DFT results

HSEsol gives Hg2MoSe2 in P3m1 a net magnetic moment μ of 0.0 μB per atom. r²SCAN+rVV10 gives Mn2NCl in Pna2_1 a cell volume per atom of 17 Å3/atom.